Computed values

Formula; System; Functional; Remark; Result
F-covered monoclinic HfO2(-111), 18.3 F atoms/nm²; top Hf atom (originally bonded to already come out onto the surface, 6.3 Å from its site, and has 6 F) carrying 1 Cl (the surface has 1 F fewer), reconstructed surface, 1.31 nm² cell; r2SCAN+rVV10; "the surface has many rebuilt forms, and lower ones may exist; the surface is metastable, as it has a lower form"; "Bader charge of the Hf atom 2.77 e; outward displacement of the Hf atom 0.00 Å; length of the Hf atom's shortest bond to the surface 2.18 Å; number of the Hf atom's remaining bonds to the surface 3"
fluorinated monoclinic HfO2(-111), with 18.3 F per nm²; top Hf atom (originally bonded to already come out onto the surface, 6.3 Å from its site, and has 6 F) carrying 1 TMEDA (TMEDA = tetramethylethylenediamine), in a rebuilt form of the surface, 1.31 nm² cell; r2SCAN+rVV10; "the surface has many rebuilt forms, and lower ones may exist; the surface is metastable, as it has a lower form"; "Bader charge of the Hf atom 2.79 e; total Bader charge of the ligands 0.29 e; outward displacement of the Hf atom -0.27 Å; length of the Hf atom's shortest bond to the surface 2.13 Å; number of the Hf atom's remaining bonds to the surface 3"
amorphous HfOF2; top Hf atom (originally bonded to 6 F) carrying 3 CH3 (the surface has 3 F fewer), 1.39 nm² cell; r2SCAN+rVV10; one site of one small amorphous model; "Bader charge of the Hf atom 2.47 e; total Bader charge of the ligands -1.55 e; outward displacement of the Hf atom -0.01 Å; length of the Hf atom's shortest bond to the surface 2.08 Å; number of the Hf atom's remaining bonds to the surface 3"
amorphous HfF4; top Hf atom (originally bonded to 6 F) carrying 3 CH3 (the surface has 3 F fewer), 1.39 nm² cell; r2SCAN+rVV10; one site of one small amorphous model; "Bader charge of the Hf atom 2.56 e; total Bader charge of the ligands -1.56 e; outward displacement of the Hf atom 0.12 Å; length of the Hf atom's shortest bond to the surface 2.07 Å; number of the Hf atom's remaining bonds to the surface 3"